cubic TiS2 in Fd-3m by LDA -> longitudinal sound velocity v_l (polycrystalline) 5.670 km s⁻¹, v_t (polycrystal) 3.256 km s⁻¹, Θ_D (elastic) 411.3 K; vs experiment: TiS2 (P-3m1): Debye temperature = 234 K (powder, calorimetric, from T^3 term, counting one atom per formula unit, low-temperature heat capacity)
La4Y2O9 in C2/m, -1.5% biaxial strain in the (001) plane by r²SCAN -> lattice parameter a 13.52 Å, lattice parameter b 3.790 Å, unit cell dimension c 9.003 Å, density 6.452 g/cm^3, average nearest-neighbor distance ⟨d_NN⟩ 2.323 Å, shortest La–neighbor distance in the first coordination shell 2.331 Å
Pb2SnTiO6 in #99 by PBE -> mean atomic volume 13.8 Å³ per atom
Li2Fe2PAs in #99, -2.25% strain applied along the [001] axis by PBE -> average DOS within approximately ±0.2 eV of the Fermi level 0.558 states/eV per atom